Simulation summary

MoSi2-type Au2Al (I4/mmm) (-0.5% biaxial strain in the (001) plane) was studied in SOGGA, where its lowest optical phonon frequency at Γ (imaginary shown as negative) equals 97.13 cm⁻¹.